With transition-state theory on HSE06-D3(BJ)//r2SCAN+rVV10, we obtain for the reaction N-SiH2(NHtBu)* + N → N-SiH(NHtBu)* + NH (hydrogen abstraction by a radical; following N-H* + SiH2(NHtBu)2 → N-SiH2(NHtBu)* + tBuNH2; the grafted Si is bonded to one NH of the surface) on (0001)-oriented beta-Si$_3$N$_4$ with surface concentrations of 6.0 NH$_2$/nm2 and 6.0 NH/nm2 (periodic cell with a 1.50 nm² cross section) (remark: not checked against measurements) a log10 of the rate of crossing the barrier in s⁻¹ (from the gas at 1 Torr, per free site, 100 °C) of 1.4, a log10 of the rate of crossing the barrier in s⁻¹ (from the gas at 1 Torr, per free site, 200 °C) of 2.2, a log10 of the rate of crossing the barrier in s⁻¹ (from the gas at 1 Torr, per free site, 300 °C) of 2.7, a log10 of the rate of crossing the barrier in s⁻¹ (from the gas at 1 Torr, per free site, 400 °C) of 3.1 and a log10 of the rate constant of crossing the barrier in s⁻¹ (from the adsorbed state, 100 °C) of 7.6.